Simulation summary

compound	space group	method	calculated bandgap [eV]
KCuInCl6	#5	r2SCAN+rVV10	1.07
NaYNiH6	#216	HSE	0.91
RbAuBr4	#14	HSE	2.44
CuTcF7	#15	HSE	2.30
LiCmCl4	#88	HSE	5.77
NaPuBr6	R-3	r2SCAN+U	0.78
calciborite (CaB2O4)	#56	HSE	7.90
SrCaAgAu	#38	r²SCAN	0.00